OH-terminated amorphous HfO2 (6.7 OH nm⁻²), H2O adsorbed on a full inhibitor layer of hexamethyldisilazane (bound by SiMe3(NHSiMe3) + H* → SiC3H9* + SiC3H11N; 2.5 per nm²), lateral cell area: 1.19 nm² / transition-state theory on HSE06-D3(BJ)//r²SCAN+rVV10 (remark: r2SCAN+rVV10 missed its lab check on layers' densities and losses; one patch of a glass that a learned potential made) / Arrhenius activation energy of molecular desorption (250 °C) 0.78 eV / log10 of the rate constant of molecular desorption in s⁻¹ (150 °C) 7.3 / log10 of the rate constant of molecular desorption in s⁻¹ (250 °C) 9.1 / log10 of the rate constant of molecular desorption in s⁻¹ (350 °C) 10.2 / log10 of the rate constant of molecular desorption in s⁻¹ (450 °C) 11.1
OH-terminated amorphous SiO2 (4.1 OH nm⁻²), bis(cyclopentadienyl)dihydridomolybdenum adsorbed on a full inhibitor layer of bis(dimethylamino)dimethylsilane (bound by SiMe2(NMe2)2 + H* → SiC4H12N* + C2H7N; 2.1 per nm²), lateral cell area: 1.45 nm² / transition-state theory on HSE06-D3(BJ)//r²SCAN+rVV10 (remark: not checked against measurements; one patch of a glass that a learned potential made; the slab has a lower form; with estimated vibrations) / Arrhenius activation energy of molecular desorption (250 °C) 0.76 eV / log10 of the rate constant of molecular desorption in s⁻¹ (150 °C) 7.9 / log10 of the rate constant of molecular desorption in s⁻¹ (250 °C) 9.7 / log10 of the rate constant of molecular desorption in s⁻¹ (350 °C) 10.8